r2SCAN+U and HSE06 predicts that Ca3NiMnO6 (space group R-3c) has a largest ωLO among the polar modes of 690 1/cm.
r2SCAN and r2SCAN+rVV10 gives PtCr2O8 (space group C2/m) a largest ωLO among the polar modes of 1096 1/cm.
r²SCAN predicts that BaZnV2O7 (space group #14) has a largest ωLO among the polar modes of 990 1/cm.
r2SCAN+U and HSE06 predicts that Mg3V4(PO4)6 (space group #2) has a largest ωLO among the polar modes of 1267 1/cm.
r2SCAN and r2SCAN+rVV10 gives HgCd2S3 (space group Cmc21) a largest ωLO among the polar modes of 301 1/cm.
r2SCAN and r2SCAN+rVV10 predicts that MgHgTe2 (space group #31) has a largest ωLO among the polar modes of 274 1/cm.
r²SCAN gives KErO2 (space group #166) a largest ωLO among the polar modes of 529 1/cm.
r2SCAN and r2SCAN+rVV10 predicts that K2CuVSe4 (space group #70) has a largest ωLO among the polar modes of 393 1/cm.
r²SCAN gives Cu2In2TeS3 (space group #5) a largest ωLO among the polar modes of 322 1/cm.
PBEsol+U predicts that RbEuO2 (space group R-3m) has a largest ωLO among the polar modes of 481 1/cm.
r²SCAN predicts that BaGaF5 (space group #19) has a largest ωLO among the polar modes of 595 1/cm.
r2SCAN and HSE06 predicts that SrCuO2(O2) (space group #2) has a largest ωLO among the polar modes of 1137 1/cm.
r²SCAN gives RhNbO4 (space group I41md) a largest ωLO among the polar modes of 813 1/cm.
r²SCAN predicts that weberite-type Na2Te2O7 has a largest ωLO among the polar modes of 838 1/cm.
r²SCAN predicts that LaV3O9 (space group #20) has a largest ωLO among the polar modes of 1039 1/cm.
r²SCAN predicts that Nb2FePdSn2 (space group #122) has a largest ωLO among the polar modes of 308 1/cm.
r2SCAN and r2SCAN+rVV10 predicts that MgCd3Te4 (space group #121) has a largest ωLO among the polar modes of 264 1/cm.
r²SCAN predicts that Ca2ZnF6 (space group #14) has a largest ωLO among the polar modes of 502 1/cm.
r2SCAN and r2SCAN+rVV10 predicts that Sr4GeP4 (space group P42/nmc) has a largest ωLO among the polar modes of 352 1/cm.
r²SCAN predicts that K3Mo2O7Br (space group P63/mmc) has a largest ωLO among the polar modes of 974 1/cm.
r2SCAN+U and HSE06 predicts that Co5RhO8 (space group #166) has a largest ωLO among the polar modes of 709 1/cm.
r²SCAN predicts that Sc2GeS4 (space group #62) has a largest ωLO among the polar modes of 387 1/cm.
r2SCAN+U and HSE06 gives CaVSi4O11 (space group #33) a largest ωLO among the polar modes of 1163 1/cm.
r²SCAN gives Mg2SiO4 (space group #36) a largest ωLO among the polar modes of 931 1/cm.
r2SCAN+U and HSE06 gives SrCrF4 (space group I4/mcm) a largest ωLO among the polar modes of 570 1/cm.
r2SCAN+rVV10 and PBEsol+U gives Mg3MnTe4 (space group #115) a largest ωLO among the polar modes of 291 1/cm.
r²SCAN predicts that Ca3Al2Si3O12 (space group Ia-3d) has a largest ωLO among the polar modes of 1001 1/cm.
r²SCAN predicts that HoSF (space group P4/nmm) has a largest ωLO among the polar modes of 430 1/cm.
r2SCAN+U and HSE06 gives HfWO4 (space group Cmmm) a largest ωLO among the polar modes of 746 1/cm.
r2SCAN and r2SCAN+rVV10 predicts that WMo3Se8 (space group #187) has a largest ωLO among the polar modes of 355 1/cm.
r2SCAN and r2SCAN+rVV10 gives Sr2Se3 (space group C2/c) a largest ωLO among the polar modes of 218 1/cm.
r2SCAN and r2SCAN+rVV10 gives Ca3Sb2Te2S4 (space group #166) a largest ωLO among the polar modes of 335 1/cm.